CP₃S₃Y₈ (space group R-3m) was studied in r2SCAN, where its resistivity–mean free path product along the worst axis equals 26.3 ×10⁻¹⁶ Ω m².
Within r2SCAN, K₂Pd₃Tl (space group R-3m) is found to have a resistivity–mean free path product along the worst axis of 33.0 ×10⁻¹⁶ Ω m².
ZrTi2Ni2Pd2As4 (space group Pm) was studied in r2SCAN, where its resistivity–mean free path product along the worst axis equals 123 ×10⁻¹⁶ Ω m².
Within r2SCAN, EuLaPt₂ (space group Amm2) is found to have a resistivity–mean free path product along the worst axis of 20.6 ×10⁻¹⁶ Ω m² and a transport spin polarisation of -26 %.
Y4Ni3Ge (space group Pmm2) was studied in r2SCAN, where its resistivity–mean free path product along the worst axis equals 51.2 ×10⁻¹⁶ Ω m².
CaGe₆Rh₃ (space group Cmcm) was studied in r2SCAN, where its resistivity–mean free path product along the worst axis equals 73.5 ×10⁻¹⁶ Ω m².
InLa₂Sb₄ (space group P-4m2) was studied in r2SCAN+rVV10, where its resistivity–mean free path product along the worst axis equals 114 ×10⁻¹⁶ Ω m².
B₇MnTb₃ (space group Cmcm) was studied in r2SCAN, where its resistivity–mean free path product along the worst axis equals 96.2 ×10⁻¹⁶ Ω m².
Within r2SCAN, Ba₃Pd₃Zn₈ (space group Immm) is found to have a resistivity–mean free path product along the worst axis of 26.4 ×10⁻¹⁶ Ω m².
Within r2SCAN+U, NaCu4F8 (space group C2/m) is found to have a resistivity–mean free path product along the worst axis of 550 ×10⁻¹⁶ Ω m² and a transport spin polarisation of -100 %.
Within r2SCAN, CuHf₃Rh₄ (space group Pmmm) is found to have a resistivity–mean free path product along the worst axis of 26.9 ×10⁻¹⁶ Ω m².
Rh₂Te (space group P-62m) was studied in r2SCAN, where its resistivity–mean free path product along the worst axis equals 28.9 ×10⁻¹⁶ Ω m².